Computed values

Crystal & Space group & System & Theory & Result \\
\hline
Mn$_2$CoAl & F$\bar{4}$3m, cubic & Li-for-Mn substitution (next to 4 Co and 4 Mn), 1/16 substitution & r2SCAN & lattice constant a 5.877 Å; mean distance from the doped site to its 8 nearest neighbours 2.471 Å; change in volume per atom -1.590 % \\
Zr$_2$Ge & - & (100)-oriented slab, ≈8-Å-thick layer & PBEsol & lattice constant a 3.898 Å; lattice constant b 15.33 Å; mean distance to the nearest neighbour 2.775 Å; height between the outermost atoms 6.469 Å \\